Simulation summary

- an extra Ru atom in amorphous As2Se3, charge +1, Fermi level at mid-gap, mean over cells' lowest sites: DD-PBE0 on r2SCAN geometries (remark: not checked against measurements; a learned potential made the glass; the guest binds to a flaw of the glass in some cells) solution energy relative to a free Ru atom -5.88 eV
- NiSi2 (space group Fm-3m), Ga on Si's site: RPBE on r2SCAN geometries (remark: not checked against measurements) Ga impurity formation energy, referenced to bulk Ga and bulk Si -0.18 eV
- an extra Y atom in amorphous Ta50Si20N30, relaxed from the largest voids, mean over sites: RPBE on r2SCAN geometries (remark: not checked against measurements; a learned potential made the glass; an estimate, as the glass settled further at some sites) solution energy relative to bulk Y -0.41 eV
- cubic OsAl (space group Pm-3m, cubic), substitutional Y on the Al site (Y_Al), chemical potentials bounded by the elemental phases or spontaneous vacancy formation, competing compounds not considered: DFT-r2SCAN (remark: not checked against measurements) dissolution energy of Y from bulk Y (Os-rich) 1.33 eV, dissolution energy of Y from bulk Y (Al-rich) 2.22 eV
- Mo3Si (space group Pm-3n), Na on Mo's site, rich limits set by the pure elements or spontaneous vacancies, ignoring other compounds: PBEsol on r2SCAN geometries (remark: not checked against measurements) dissolution energy of Na from bulk Na (Mo-rich) 3.51 eV, dissolution energy of Na from bulk Na (Si-rich) 3.02 eV
- cubic HfN (space group Fm-3m, cubic), substitutional Rh on the N site (Rh_N): PBEsol on r2SCAN geometries (remark: not checked against measurements) solution energy of Rh relative to bulk Rh and N2 6.35 eV
- an extra Ni atom in amorphous GeS2, charge +2, Fermi level at mid-gap, mean over cells' lowest sites: DFT-r2SCAN (remark: not checked against measurements; a learned potential made the glass; the guest binds to a flaw of the glass in some cells) solution energy relative to bulk Ni 1.36 eV, solution energy relative to a free Ni atom -3.23 eV
- tetragonal Ru2Al3 (space group I4/mmm, tetragonal), substitutional Rh on the Al site (Rh_Al), most stable of the symmetry-inequivalent sites: RPBE on r2SCAN geometries (remark: not checked against measurements) Rh impurity formation energy, referenced to bulk Rh and bulk Al 1.66 eV
- Ta2C (space group P-3m1), Rh on C's site, rich limits set by the pure elements or spontaneous vacancies, ignoring other compounds: RPBE on r2SCAN geometries (remark: not checked against measurements) dissolution energy of Rh from bulk Rh (Ta-rich) 4.09 eV, dissolution energy of Rh from bulk Rh (C-rich) 6.08 eV
- cubic IrAl (space group Pm-3m, cubic), substitutional Hf on the Ir site (Hf_Ir): RPBE on r2SCAN geometries (remark: not checked against measurements; may not be converged with the cell's size) Hf impurity formation energy, referenced to bulk Hf and bulk Ir 2.67 eV
- Nb2N (space group P-31m), Pt on Nb's site, rich limits set by the pure elements or spontaneous vacancies, ignoring other compounds: DFT-r2SCAN (remark: not checked against measurements) dissolution energy of Pt from bulk Pt (Nb-rich) 2.40 eV, dissolution energy of Pt from bulk Pt (N-rich) 0.82 eV
- an extra Ta atom in amorphous W36Si14N50, relaxed from the largest voids, mean over sites: RPBE on r2SCAN geometries (remark: not checked against measurements; a learned potential made the glass; the glass settled further at some sites) solution energy relative to bulk Ta -0.92 eV
- non-crystalline In2O3, one H2 molecule, deepest energy well in a single cell, centered 2.63 Å from the closest atom of the undisturbed matrix, with a closest contact of 2.37 Å between H and O: r2SCAN on r2SCAN+rVV10 geometries (remark: not checked against measurements; a learned potential made the glass; for the intact gas, which may also react with the glass) incorporation energy relative to the isolated gas species (negative if bound) 0.05 eV
- trigonal V2N (space group P-31m, trigonal), substitutional Sb on the N site (Sb_N), most stable of the symmetry-inequivalent sites: PBEsol on r2SCAN geometries (remark: not checked against measurements) solution energy of Sb relative to bulk Sb and N2 9.09 eV
- cubic Ni3Si (space group Pm-3m, cubic), Cl at a vacancy trap on the Si sublattice, Cl coordinated by 12 Ni, vacancy formation energy included, Cl from HCl releasing H2, removed Si referenced to elemental Si: PBEsol on rescaled r2SCAN geometries (remark: not checked against measurements) E_sol (no ZPE) 5.49 eV, heat of solution with the ZPE correction calculated in r2SCAN 5.47 eV